First-principles data

Q: What does SevenNet-l3i5 (machine-learned potential) give for BaAl2ZrO6 in #123?
A: The Voigt–Reuss–Hill shear modulus is 105.8 GPa, the E_VRH is 267.0 GPa, the elastic modulus C11 is 277.8 GPa, the elastic modulus C12 is 160.6 GPa, the elastic modulus C13 is 113.6 GPa and the elastic modulus C33 is 348.0 GPa.

Q: What does PET-OMat-S (machine-learned potential) give for Fe2Co3Pd3 in #115?
A: The Voigt–Reuss–Hill shear modulus is 57.73 GPa, the E_VRH is 151.0 GPa, the elastic modulus C11 is 158.1 GPa, the elastic modulus C12 is 121.9 GPa, the elastic modulus C13 is 107.0 GPa and the elastic modulus C33 is 191.2 GPa.

Measurements on Ag (Fm-3m) find a shear modulus of 30.3 GPa (293 K, isotropic aggregate), a Young's modulus of 82.7 GPa (293 K, isotropic aggregate), a C11 of 124 GPa (fcc, 298 K), a C12 of 93 GPa (cubic, single crystal, 298 K, adiabatic) and a C44 of 45.5 GPa (fcc, single crystal).
Q: What does EAM (force field) give for Ag?
A: The Voigt–Reuss–Hill shear modulus is 29.87 GPa, the E_VRH is 81.78 GPa, the elastic modulus C11 is 124.8 GPa, the elastic modulus C12 is 93.83 GPa and the elastic modulus C44 is 46.28 GPa.

Task: estimate the MACE-MPA-0 (machine-learned potential) result for CuGaO2 in P3m1.
Answer: Voigt–Reuss–Hill shear modulus 15.88 GPa, E_VRH 41.97 GPa, elastic modulus C11 100.8 GPa, elastic modulus C12 56.00 GPa, elastic modulus C13 15.16 GPa and elastic modulus C33 39.26 GPa